[DFT-r2SCAN] Heusler Ru2TiAl (space group Fm-3m): mass per unit volume = 8.30 g/cm³, formation energy ΔE_cp relative to the most competing phases = -3 meV atom⁻¹, cohesive energy = 6.05 eV per atom, Fermi-level density of states = 0.88 per eV per atom
[r²SCAN+rVV10] CsSrH3 (space group Pm-3m, no. 221): mass per unit volume = 3.30 g/cm³, formation energy ΔE_cp relative to the most competing phases = 30 meV atom⁻¹, cohesive energy = 2.45 eV per atom